First-principles data

TaBe (Cmcm) was studied in PBEsol, where its formation energy equals -0.2 eV per atom.
CaPtCu (Imma) was studied in PBEsol, where its formation energy equals -0.6 eV per atom.
Within r2SCAN, Ni7InS16 (R-3) is found to have a formation energy of -0.4 eV per atom.
Li2Zn2W2O9 (P-3c1) was studied in r2SCAN, where its formation energy equals -2.2 eV per atom.
Sn (F-43m) (without spin polarization) was studied in r²SCAN+rVV10, where its formation energy equals 0.0 eV per atom. Experimentally, Sn (grey tin, Fd-3m) has a formation enthalpy of -2.09 kJ/mol (298 K, relative to white tin).
NaTbSe4 (P4/nbm) was studied in r2SCAN, where its formation energy equals -1.3 eV per atom.
Within r2SCAN, AlB2-type CrB2 (without spin polarization) is found to have a formation energy of -0.2 eV per atom. In the lab, CrB2 (P6/mmm) shows a formation enthalpy of -130 kJ/mol (298 K).
CsBiF6 (R-3) was studied in r²SCAN+rVV10, where its formation energy equals -2.5 eV per atom.
Sr3GeN3 (R-3) was studied in r2SCAN, where its formation energy equals -0.8 eV per atom.
Within r2SCAN, Ta5Si3 (P-62m) (without spin polarization) is found to have a formation energy of -0.5 eV per atom. Measurements on Ta5Si3 (I4/mcm) find a formation enthalpy of -76 kcal/mol (298 K).
Within r²SCAN+rVV10, GaAl3O6 (R-3) is found to have a formation energy of -3.1 eV per atom.
Within r2SCAN, Nd2ScSi2 (P4/mbm) is found to have a formation energy of -0.8 eV per atom.
Within HSE06+D3, MgIn2Te2Se2 (C2) is found to have a formation energy of -0.7 eV per atom.
Within r2SCAN, FeAlGe (I4mm) is found to have a formation energy of 0.0 eV per atom.
Within r2SCAN, zircon-type ZrSiO4 is found to have a formation energy of -3.4 eV per atom. Measurements on ZrSiO4 (I41/amd) find a formation enthalpy of -2033.4 kJ/mol, or -3.5125 eV/atom (zircon).
Within r²SCANh, Ag16Cd7SnSi8S32 (Cm) is found to have a formation energy of -0.6 eV per atom.